First-principles data

CsKNaP in P-3m1
functional: MACE-MPA-0 (machine-learned potential)
single-crystal elastic constant C44: 6.61 GPa
Poisson's ratio νH in the Hill approximation: 0.235
isotropic aggregate VP: 3.127 km s⁻¹
aggregate shear-wave velocity VS: 1.840 km s⁻¹
Debye temperature from elastic wave velocities: 184.0 K

Al4MnTi3Y2C2 in Fmmm
functional: vdW-DF-cx
remark: not the ground state
electronic DOS in a window of about ±0.4 eV centered on the Fermi energy: 0.636 states/eV per atom
spin polarisation near the Fermi level: 14.22 %
maximum site-projected spin moment: 2.017 μ_B